DFT results

Crystal, System, Functional, Remark, Result
hydroxyl-covered (-111) face of monoclinic-phase HfO₂ with 2.3 singly coordinated and 2.3 bridging OH species per nm², "reaction C4H9S* → C4H8 + S* + H* at a full inhibitor layer of butanethiol (bound by BuSH + OH* → C4H9S* + H2O; 3.8 per nm²), in-plane cell area 1.31 nm²", ωB97M-V//r2SCAN+rVV10, r2SCAN+rVV10 missed its lab check on layers' densities and losses, E_a 3.08 eV; ΔE_r (products adsorbed on the surface) 1.98 eV; reaction energy including product desorption 2.77 eV; desorption energy of the gaseous by-product 0.78 eV
"TiN(111) with a full layer of O in the places of the next N, and H on one O in three, carrying the product of O-H* + MoOCl₄ → O-MoOCl₃* + HCl", "reaction MoOCl3* + H2 → MoHCl3(OH)*, in-plane cell area 0.93 nm²", optB88-vdW//r2SCAN+rVV10, not checked against measurements; other bonds change too; the precursor's own reaction is doubtful, "activation barrier relative to the adsorbed state 1.57 eV; apparent barrier (transition state vs. separated reactants) 1.46 eV; reaction energy before product desorption, relative to the separated reactants, with the surface annealed 0.27 eV"